Simulation summary

## ordered Mg0.2Cd0.4Zn0.4O [I-4m2], neutral Li interstitial (Li_i), 50-atom cell
DFT (r2SCAN) results
largest shift of a host atom: 0.217 Å

## ZrTi2O6 [C2], neutral Zr self-interstitial (Zr_i), 36-atom cell
DFT (PBEsol) results
largest shift of a host atom: 1.075 Å

## Rb3LuP2O8 [P-3m1], neutral missing P atom (v_P), 42-atom cell
DFT (r2SCAN) results
largest shift of a host atom: 2.413 Å

## Si7C3 [I-4m2], neutral missing Si atom (v_Si) (site 3 of 4), 50-atom cell
DFT (r2SCAN) results
largest shift of a host atom: 2.187 Å

## In5Bi [R32], neutral O interstitial (O_i), 24-atom cell
DFT (PBEsol) results
remark: doubtful: the cells may differ in a second way, such as a distortion that only some of them made, so their differences needn't come from the stated change
largest shift of a host atom: 0.872 Å

## AcHgO6I [P312], neutral I self-interstitial (I_i), 27-atom cell
DFT (r2SCAN) results
largest shift of a host atom: 0.589 Å

## Cu6CrO8 [Fm-3m], neutral H interstitial (H_i), 30-atom cell
DFT (PBEsol) results
largest shift of a host atom: 0.508 Å

## ordered Si0.5Sn0.5 [C2], neutral missing Si atom (v_Si) (site 1 of 3), 30-atom cell
DFT (r2SCAN) results
largest shift of a host atom: 2.073 Å